First-principles data

CsF₆RbTe (space group #143), neutral fluorine vacancy (V_F) (2-fold site), 27-atom cell, from the pure elements by DFT (PBEsol) → formation energy 3.97 eV
FeNiZn₂ (space group #123) by vdW-DF2 (remark: doubtful: it includes the strain energy of another functional's geometry) → formation energy per atom 0.01 eV per atom
Ta2Nb4As3P3 (space group Cm) by MS-PBEl → near-Fermi-level density of states (DOS, window half-width ≈ 0.4 eV) 0.238 states/eV per atom
AsMnMo (space group #216) by r2SCAN meta-GGA → unit cell dimension a 5.609 Å, mass density 8.500 g/cm³, average nearest-neighbor distance ⟨dNN⟩ 2.429 Å, minimum nearest-neighbour distance 2.429 Å
orthorhombic BaS₃V, (110) slab, 17.2 Å film by HISS → net magnetic moment μ 0.20 μB/atom
Al₂NiSc, thin (001)-oriented layer, about 13 Å thick, with Zn for the outermost Al by DFT-LDA (remark: doubtful: the average over energy may be far from the value at the Fermi level itself, and can even change the other way) → near-Fermi-level density of states (DOS, window half-width ≈ 0.2 eV) 0.600 states/eV per atom
CSn (space group #166), (112̄0) slab, 3.5 Å film by r²SCAN+rVV10 → vacuum work function 3.70 eV
AgCNO (space group #148) by RS-DDH → theoretical max. energy gap near EF 5.415 eV, theoretical energy gap between occupied and unoccupied states 5.415 eV
Ca4RhPd3 (space group P4/mmm), neutral Pd vacancy (site 2 of 3), 32-atom cell, from the pure elements by optB88-vdW (remark: doubtful: it includes the strain energy of another functional's geometry) → formation energy 1.19 eV
ordered Hf₀.₅Ti₀.₅S₀.₅Se₁.₅ (space group #12), 2D sheet, 2 layers by r²SCAN+D3(BJ) → theoretical Eg (direct) 0.250 eV
CaSiSr (space group #189) by DFT (PBEsol) → theoretical E_gap 0.00 eV
GeNb₄Se₈ (space group #216), (001) slab, 5.2 Å film by r2SCAN meta-GGA → average nearest-neighbor distance ⟨dNN⟩ 2.507 Å, vertical distance between the film's topmost and bottommost nuclei 3.500 Å, minimum nearest-neighbour distance 2.422 Å
TiW₄ (space group #87), (100) slab, 10.6 Å film by r²SCAN+SOC → γ_surf 3.59 J m⁻²
Y3NbRu4 (space group P4/mmm) by r2SCAN meta-GGA → formation energy per atom -0.35 eV per atom
Hf₆NZr₂ (space group #225), molybdenum replacing hafnium (Mo_Hf), 1 in 24 by HSE06 hybrid DFT → substitutional energy 1.24 eV
Mg2Pd3As2 (space group C2/m), (010) surface, 9.2 Å film by DFT (PBEsol) → near-Fermi-level density of states (DOS, window half-width ≈ 0.2 eV) 0.451 states/eV per atom